Computed values

At the transition-state theory on PBEsol with r2SCAN+rVV10's prefactor level, an individual H atom on the (0001) surface of Ru (remark: the same calculation in r2SCAN+rVV10 missed its lab check on barriers) shows a jump rate per path along the easiest diffusion direction at 25 °C of 4.5e+10 s⁻¹, a jump rate per path along the easiest diffusion direction at 100 °C of 1.4e+11 s⁻¹ and a jump rate per path along the easiest diffusion direction at 250 °C of 5.6e+11 s⁻¹.
At the r2SCAN+rVV10//rev-vdW-DF2 level, SiO adsorbed on Rh(211) (remark: the same calculation in rev-vdW-DF2 missed its lab check; the slab's lower magnetic state isn't used) shows an adsorption energy ΔE_ads (exothermic negative) of -4.61 eV and a reaction energy to form it from the gases H2O, SiH4 and H2 of -2.86 eV.
At the PBEsol on r2SCAN geometries level, Co dissolved in TaN (tantalum nitride) in P-6m2 (chemical-potential range limited by precipitation of the pure elements or by vacancies forming spontaneously, without other compounds as competing phases) (remark: the same calculation in r2SCAN missed its lab check) shows a Ta-rich equilibrium activation enthalpy of diffusion via V_Ta, with its most stable site as the zero of energy of 6.28 eV and an activation energy for Ta-vacancy-mediated diffusion at equilibrium under N-rich conditions, referenced to the most stable site of 3.61 eV.
At the rev-vdW-DF2//r2SCAN+rVV10 level, the reaction O-H* + YCp3 → O-Y(C5H5)2* + CpH (first ligand exchange) on alpha-cristobalite SiO2 (101) surface, single silanol coverage 4.9 /nm² (in-plane supercell area 1.63 nm²) (remark: not checked against measurements) shows a precursor-state adsorption energy before reaction (negative = bound) of -1.29 eV, a reaction energy from separated reactants to separated products of -0.68 eV, a reaction energy at the most stable site found, from separated reactants to separated products of -1.03 eV, an energy of reaction from isolated reactants to adsorbed products, before any product desorbs of -1.34 eV and a product desorption energy of 0.66 eV.